Calculated properties

Compound & Symmetry & System & Functional & Result \\
\hline
In$_3$Ga$_2$N$_4$As & R3m & +1.5% uniaxial strain parallel to [0001] & r2SCAN & volume 16.1 Å³/atom \\
SrNbNO$_2$ & I4cm & -1% uniaxial strain parallel to [110] & HSE06 & volume 13.3 Å³/atom \\
Ni$_3$PtN & Pm-3m & - & r2SCAN & density of states within about 0.2 eV of the Fermi level 1.254 states/eV per atom \\
Nb4ZnAlC2 & P-6m2 & - & PBEsol & elastic constant C33 267.7 GPa; elastic constant C44 107.1 GPa; Poisson's ratio (Hill average) 0.251; longitudinal speed of sound in a polycrystal 6.696 km/s; transverse speed of sound in a polycrystal 3.860 km/s; elastic Debye temperature 525.3 K \\